First-principles data

compound; symmetry; system; method; remark; result; measured
Li2PtSe2; Immm; -; r2SCAN+rVV10; -; volume 20.8 Å³/atom; -
ZrSn2S6; C2/m; -; HSE06; -; theoretical bandgap 1.52 eV; -
type-I clathrate Ba4Si23; -; -; r²SCAN; -; volume 20.6 Å³/atom; -
Th5BBi3; P63/mcm; -; r2SCAN+rVV10; -; net magnetization 0.00 μB per atom; -
La2CuZn; Fm-3m; -; PBEsol; -; volume 24.2 Å³/atom; -
RbInClF; Cc; -; r²SCAN; -; net magnetization 0.00 μB per atom; -
AlGeO(BO3); Pnma; -; r²SCAN; -; enthalpy of formation -2.48 eV/atom; -
Li3LaAs2; P-3m1; -; r2SCAN+rVV10, at 0 K, by one route; -; P_sp 0.0 μC cm⁻²; -
LiCaFeAs2; P4/nmm; -; PBEsol; -; volume 16.8 Å³/atom; -
PdAsSe; P213; -; r²SCAN; -; enthalpy of formation -0.38 eV/atom; -
LiPrBr2; P63/mmc; -; PBEsol, quasi-harmonic to first order; -; "average linear thermal expansion coefficient at 300 K (PBEsol) 29.6 10⁻⁶/K; Grüneisen γ (PBEsol, 300 K) 2.02"; -
AgTmGe2S4; Pm; -; HSE06; 4f levels left out; theoretical bandgap 0.84 eV; -
TaRu3B; Pm-3m; -; r²SCAN; -; "density 12.40 g cm⁻³; density of states at the Fermi level 0.25 per eV per atom"; -
YbBC; P-6m2; -; r2SCAN+rVV10; -; "density 10.80 g cm⁻³; signed distance to the hull of all other phases (positive above) 99 meV atom⁻¹; cohesive energy per atom 5.85 eV/atom; density of states at the Fermi level 0.48 per eV per atom"; -
niobium(II) sulfide; P-6m2; -; r²SCAN; -; net magnetization 0.00 μB per atom; -
RaBaPt; R3m; wavelength: 633, thickness: 10; r²SCAN; -; "b* value 14; chroma 15; flat-surface solar absorptance 56 %; T_vis (daylight, 10 nm thick film) 55 %; width of the photon-energy range with indefinite permittivity 0.00 eV; polarization contrast in reflectance at 633 nm 2 points"; -
LuCuCd2Se4; Pnma; -; HSE06; -; theoretical bandgap 1.68 eV; -
bismuth triselenide; C2/m; -; HSE06; -; theoretical E_g^dir 0.97 eV; Bi2Se3 (tetradymite, R-3m): band gap = 0.27 eV (298 K)
CuZnSn3P5; C2; -; r2SCAN+rVV10; -; "density 4.75 g cm⁻³; signed distance to the hull of all other phases (positive above) 5 meV atom⁻¹; cohesive energy per atom 3.57 eV/atom"; -
perovskite ErScO3; -; -; r²SCAN; -; static dielectric constant ε_0 27.9; -
ThVB4; Cmmm; -; r²SCAN; -; "largest atom-resolved magnetic moment 0.99 μB; saturation magnetisation μ_0M_s 0.00 T; magnitude of the spin polarization at the Fermi level 0.0 %; magnetic energy difference ΔE = E_other − E_FM (lowest-energy other order) -58 meV per magnetic atom"; -
BiSbTe; P3m1; -; r2SCAN+rVV10; -; "density 7.59 g cm⁻³; signed distance to the hull of all other phases (positive above) 8 meV atom⁻¹; cohesive energy per atom 2.76 eV/atom; density of states at the Fermi level 0.04 per eV per atom"; -
KNaPb2O3; P213; -; r²SCAN; -; volume 19.5 Å³/atom; -
Zn3S4; C2/c; -; r²SCAN; -; "rigidity modulus 22.6 GPa; E 61 GPa"; -